Computed values

Formula  Space group  Case  Method  Remark  ⁶⁹Ga isotropic hyperfine coupling [MHz]  Dipolar hyperfine coupling T(⁶⁹Ga) (A∥ = A_iso + 2T) [MHz]
wurtzite GaN  P63mc  Fe on Ga's site, charge -1, spin 2, about Cs symmetry, nucleus: Ga with 4 N at 1.90 to 1.96 Å, 3.19 Å from the atom with the most spin, mean of 2 alike  HSE  the isotropic part lacks core polarization  3.10  0.49